DFT results

Rh (space group Fm-3m), coherent twin boundary on (111), under 2% compressive biaxial strain in the plane | r2SCAN (remark: rough) | expansion normal to the fault: 0.01 Å
fluorine-on-oxygen substitutional defect in InGaZnO4 (amorphous), at an O site originally bonded to Ga at 1.83 Å, Zn at 1.93 Å, Zn at 1.96 Å, Fermi level at the conduction band minimum, against ½F2 and ½O2 | DD-PBE0 (remark: a learned potential made the glass; not checked against measurements; one site in one model) | formation energy (charge +1): -0.50 eV
silicon(IV) oxide (space group P3_121), α-quartz structure, in biaxial tension in (0001), equal strains in the plane, free along its normal | r2SCAN | strain energy (at 0.8% biaxial strain): 0.4 meV/atom | strain energy (at 2% biaxial strain): 2.7 meV/atom | strain energy (at 4% biaxial strain): 10.5 meV/atom | strain energy (at 5% biaxial strain): 16.1 meV/atom | strain energy (at 5.5% biaxial strain): 19.3 meV/atom | strain energy (at 6% biaxial strain): 22.7 meV/atom
β-Si3N4(0001) with 6.0 NH2 and 6.0 NH per nm², band of the Si-N stretch of NH2 bonded to Si (mixed with the motion of the slab's own bonds; 3 modes per cell) at the reacting site before the step N-H* + Hf(NEtMe)4 → N-Hf(NEtMe)3* + HNEtMe, 1.5 nm² cell | r2SCAN+rVV10 | mean length of the stretching bonds: 1.728 Å | Cartesian force constant between the bond's two atoms (along the bond): 20.2 eV/Å² | share of the named motion in the band: 66 %
single Ar atom interacting with a perfect free-standing monolayer of 1H-MoSe2 | rev-vdW-DF2 on r2SCAN+rVV10 geometries (remark: r2SCAN+rVV10 missed its lab check on the few such cases measured) | adsorption energy (in its physisorption well, negative if bound): -0.085 eV
monoclinic gallium sesquioxide, substitutional N impurity at the O site (N_O), on the O site with 3 Ga neighbours at a mean 1.91 Å, net spin 1 μB at charge +2 and 0 μB at charge +1, in a metastable form at charge +1 | HSE06 (remark: such energies were too low in their lab check) | vertical emission energy if radiative (electron capture at charge +2): 0.47 eV | vertical photoionization energy (electron release from charge +1): 3.95 eV
Cu(cyclo[CCHCHCHCH])(P(CH3)3) adsorbed on Al-terminated θ-CuAl2(001) | r2SCAN+rVV10//rev-vdW-DF2 (remark: the same calculation in rev-vdW-DF2 missed its lab check; some starts fell apart, so it may be short-lived) | formation energy (against Cu(s), CH4(g), PH3(g) and H2(g)): 6.67 eV
bare W(110) surface, reaction Hf(NEtMe)4 → C12H31HfN4* + H* (by C-H scission; Hf(NEtMe)4 = tetrakis(ethylmethylamido)hafnium) at a full inhibitor layer of acetylacetone (enol) (bound by Hacac → C5H7O2* + ½ H2; 2.7 per nm²), less one molecule per cell,, 1.48 nm² cell, gas at 10 Pa | transition-state theory on optB88-vdW//r2SCAN+rVV10 (remark: not checked against measurements; an unconfirmed saddle; other bonds change too; with estimated vibrations) | log10 of the reverse rate constant in s⁻¹ (250 °C): 3.8